Computed values

Mn2Fe2PtNi3 (Amm2, No. 38) was studied in GGA-PBE, where its density of states within about 0.2 eV of the Fermi level equals 0.918 states/eV per atom, its spin polarisation near the Fermi level equals -26.26 % and its largest spin moment on one atom equals 3.067 μB.

Within r2SCAN meta-GGA, PtTe (R-3m) (+0.5% biaxial strain in the (0001) plane) is found to have a density of states within about 0.2 eV of the Fermi level of 0.464 states/eV per atom and a mean Fermi velocity of 8.050 10⁵ m/s.